Computed values

Crystal  Case  Functional  Remark  Reaction energy to form it from the gases CH4, H2O and H2 [eV]
CHOH(ads) on Ru(0001) (1.9 CH3C5H4/nm² preadsorbed)  in-plane cell area 1.59 nm²  rev-vdW-DF2  this method missed its lab check on clean surfaces; an adsorbed state may be short-lived  1.21